Calculated properties

Compound; Space group; Theory; Mean atoms-in-molecules (AIM) charge on Ca [e]; Mean atoms-in-molecules (AIM) charge on Pd [e]; Mean atoms-in-molecules (AIM) charge on Ge [e]; Mean atoms-in-molecules (AIM) charge on Si [e]
Pd2CaGeSi; P4/nmm, No. 129; r²SCAN; 1.44; -0.90; 0.00; 0.36